Simulation summary

Compound  Case  Theory  Remark  Largest Δr(C–H) upon adsorption [angstrom]
AlMe2Cl on the clean (0001) surface of cobalt  molecularly adsorbed at 1.19 per nm²  r²SCAN+rVV10  partly dissociated, with a bond stretched by over 18%; at best metastable, as a reacted form is lower in r2SCAN+rVV10  0.043
Ta(NtBu)(NEt2)3 adsorbed on bare C54-TiSi2(001)  coverage 0.64 per nm², intact  r²SCAN+rVV10  partly dissociated, with a bond stretched by over 18%; the thin slab distorts; the surface is metastable, as it has a lower form; at best metastable, as a reacted form is lower in r2SCAN+rVV10; a bond of the surface opens  -0.018